{"compound": "monoclinic BeB2O4", "space_group": "P21/m", "method": "r2SCAN meta-GGA", "magnetization M [μB per atom]": 0.00}
{"compound": "hexagonal RaNiO3", "space_group": "P63/mmc", "method": "HSE06 hybrid DFT", "volume [Å^3/atom]": 13.9}
{"compound": "orthorhombic YInTe3", "space_group": "Fddd", "method": "r2SCAN meta-GGA", "volume [Å^3/atom]": 35.5}
{"compound": "La2HfO2N2", "space_group": "Pbam", "system": "(111) surface", "method": "r2SCAN meta-GGA", "valence band maximum below the vacuum level [eV]": 3.25}
{"compound": "orthorhombic magnesium silicon nitride", "method": "r2SCAN meta-GGA", "hydrostatic piezoelectric charge coefficient [pC/N]": 0.6, "lowest principal piezoelectric d coefficient (E ∥ polar axis) [pC/N]": -4.0, "largest shear piezoelectric strain constant [pC/N]": 8.1, "max. thickness-shear k² [%]": 8.9, "piezoelectric sensing figure of merit of a clamped film [GV/m]": 14.5}
{"compound": "copper molybdate-III", "method": "Boltzmann equation in the hybrid HSE06", "fraction of the lattice thermal conductivity due to wave-like tunneling at 300 K with the HSE06 hybrid functional [%]": 7.00, "mean relative phonon linewidth at 300 K (HSE06) [%]": 2.2}
{"compound": "Mg2Ge3O8", "space_group": "C2/m", "system": "temperature: 300", "method": "Boltzmann equation in PET-MAD, on a structure that the potential relaxed and DFT didn't", "average lattice thermal conductivity at 300 K from the Boltzmann transport equation with a machine-learned potential [W/mK]": 18.53, "κ_L along the highest-κ_L direction (BTE, MLIP, 300 K) [W/mK]": 23.98, "κ_L along the lowest-κ direction at 300 K (MLIP, BTE) [W/mK]": 11.91, "ratio of κ_L along the most conductive direction to that along the least conductive at 300 K (Boltzmann transport, ML interatomic potential)": 2.01, "average lattice thermal conductivity without isotope scattering at 300 K from the Boltzmann transport equation with a machine-learned interatomic potential [W/mK]": 18.97, "average phonon linewidth as a percentage of frequency at 300 K from a BTE calculation with a machine learning potential (MLP) [%]": 1.40}
{"compound": "V2CrGa", "space_group": "F-43m", "method": "r2SCAN meta-GGA", "ΔH_f [eV atom⁻¹]": -0.14}
{"compound": "cubic V6IrSi", "space_group": "Pm-3", "method": "r2SCAN meta-GGA", "bulk resistivity at room temperature [μΩ cm]": 91.3}
{"compound": "matlockite-type bismuth oxyiodide", "system": "wavelength: 430, thickness: 400, diameter: 20, bias: 0.8, gap: HSE06, bands: semilocal", "method": "a photodiode's simulation (drift-diffusion, with HSE06's gap and AMSET on r²SCAN's bands)", "PD bandwidth [GHz]": 5.06, "QE (λ = 430 nm) [%]": 95, "efficiency-bandwidth product [GHz]": 4.79, "photodiode saturation current density [A/cm²]": 6234.6}
{"compound": "Pr2SnSb4", "space_group": "Immm", "method": "r²SCAN, from the optical spectrum", "intraband plasma frequency [eV]": 4.12}
{"compound": "monoclinic YBiSb2O8", "space_group": "P2/c", "method": "r2SCAN meta-GGA", "bulk elastic modulus [GPa]": 69}
{"compound": "tetragonal InAlP2", "space_group": "I-42d", "system": "temperature: 300, bands: hse06, carriers: electrons, doping: 19", "method": "AMSET without the carriers' screening of phonons (r²SCAN's bands fitted to HSE06's, with spin-orbit coupling)", "S (AMSET, n_e = 10¹⁹ cm⁻³, T = 300 K) [μV K⁻¹]": -195, "n-type PF_max at 300 K calculated with AMSET [μW/(cm K²)]": 11.8, "maximum n-type power factor along the best axis at 300 K (AMSET) [μW/(cm K²)]": 18.0, "AMSET n-type PF_best/PF_worst at 300 K and the optimal doping for the best axis": 1.6, "zT_max (n-type, 300 K, assumed κ_lat)": 0.20}
{"compound": "Tc3H", "space_group": "R-3c", "system": "(0001) surface", "method": "r2SCAN meta-GGA", "work function Φ [eV]": 4.70}
{"compound": "tetragonal zinc antimonate", "space_group": "P42/mnm", "method": "r²SCAN's bands fitted to HSE06's (with spin-orbit coupling)", "band-gap energy of the bands employed, from HSE06 with spin-orbit coupling (SOC) [eV]": 2.86}
{"compound": "monoclinic Cs2HgCd4SnSe8", "space_group": "C2/c", "method": "HSE06 hybrid DFT", "calculated E_g^dir [eV]": 1.71}
{"compound": "monoclinic Mn2HF3", "space_group": "P21/c", "method": "r2SCAN meta-GGA", "maximum magnetic moment on an individual atom [μB]": 4.23, "μ_0M_s [T]": 0.00, "ferromagnetic stabilization energy relative to the lowest competing magnetic order [meV per magnetic atom]": -66}
{"compound": "KLiZn2As2", "space_group": "P-3m1", "method": "HSE06 hybrid DFT", "calculated E_g^dir [eV]": 1.19}
{"compound": "monoclinic W3O8", "space_group": "P21", "method": "r²SCAN+U", "volume [Å^3/atom]": 16.9}
{"compound": "orthorhombic AgInGaAsS2(116) surface", "space_group": "Imm2", "method": "r2SCAN meta-GGA", "surface energy σ [J m-2]": 0.43}
{"compound": "tetragonal Tl2HgS4", "space_group": "I-4", "method": "r²SCAN+rVV10", "volume [Å^3/atom]": 26.2}
{"compound": "trigonal Na2Pd3PtSe6", "space_group": "P-3m1", "method": "r²SCAN+rVV10", "volume [Å^3/atom]": 22.1}
{"compound": "cubic LiRhIn2", "space_group": "Fm-3m", "method": "r2SCAN meta-GGA", "magnetization M [μB per atom]": 0.00}
{"compound": "monoclinic Be2Mn2Al3Rh5Se16", "space_group": "P2", "method": "r2SCAN meta-GGA", "ΔH_f [eV atom⁻¹]": -0.76}